First-principles data

KBeSb in P63/mmc by GGA-PBEsol → formation energy from the elements -0.23 eV/atom
M'-type lutetium tantalate by r²SCAN → formation energy from the elements -3.55 eV/atom
Y2Si in I4/mcm by MACE-MPA-0 (machine-learned potential) → formation energy from the elements -0.58 eV/atom
Ag₂WSe₄ in I-42m by rev-vdW-DF2 → formation energy from the elements -0.16 eV/atom
Sb₃GaN₄ in P3m1 by LDA → formation energy from the elements 0.30 eV/atom
Zr4WCr in P4/mmm by r²SCAN → formation energy from the elements 0.17 eV/atom
Ag₅Sn₂ in P4/mmm by WC (remark: doubtful: it includes the strain energy of another functional's geometry) → formation energy from the elements 0.08 eV/atom
InTiAl₂Sb₄ in I-4 by LDA (remark: doubtful: it includes the strain energy of another functional's geometry) → formation energy from the elements -0.01 eV/atom
Ba₂Sr₂Cu in P4/mmm by rMS-RPBEl → formation energy from the elements 0.02 eV/atom
strontium orthogermanate in I4/mmm by LDA (remark: doubtful: it includes the strain energy of another functional's geometry) → formation energy from the elements -2.81 eV/atom
EuP₂O₄I in P4/mmm by GGA-PBEsol → formation energy from the elements -1.48 eV/atom
TaNbCN in P6₃mc by MACE-MPA-0 (machine-learned potential) → formation energy from the elements -0.83 eV/atom
Ti4AlN2S in P-6m2 by HSE → formation energy from the elements -1.46 eV/atom
Ge₆S₅Te in C2/m by r2SCAN-L (remark: doubtful: it includes the strain energy of another functional's geometry) → formation energy from the elements -0.14 eV/atom
La₄Te₃SeS₂ in Pm by LDA (remark: doubtful: it includes the strain energy of another functional's geometry) → formation energy from the elements -1.65 eV/atom
Ba2RuH6 in Fm-3m by optB88-vdW → formation energy from the elements -0.61 eV/atom